1. As1 O6 Sb1 Sr1 [P312, No. 149], +4.5% shear strain between [1-100] and [0001]: DFT (r2SCAN) onset of strong absorption (10 per μm) 4.905 eV, reflectance at 589 nm 9.091 %, refractive index at 589 nm 1.863, extinction coefficient at 589 nm 0.000, refractive index at 193 nm 1.864, extinction coefficient at 193 nm 0.540